First-principles data

- Ca on Ga's site near the interface of Al2O3 on GaN(0001), 3.3 Å into the GaN from interface 1, the Ga face, (0001), of GaN against Al2O3: HISS (remark: one site in one model; involves a charge at which the stack's own anions bond to each other; the same calculation in HSE06 missed its lab check) defect transition level (+1/-1) above EV of GaN 1.13 eV
- V_O–H pair near the SiO2/GaN heterointerface on the polar faces, depth 5.8 Å in a-SiO2 from interface 1 with the Ga face (0001) of GaN: r2SCAN (remark: one site in one model; one charge is only metastable; the same calculation in HSE06 missed its lab check) defect transition level (+1/0) above EV of GaN 2.97 eV, defect transition level (+1/-1) above EV of GaN 2.57 eV
- O vacancy with added NH near the interface of Al2SiO5 on GaN(0001), depth 0.8 Å in a-Al2SiO5 from interface 1 with the Ga face (0001) of GaN: TASK (remark: one site in one model; the same calculation in HSE06 missed its lab check) defect transition level (+2/0) above EV of GaN 0.46 eV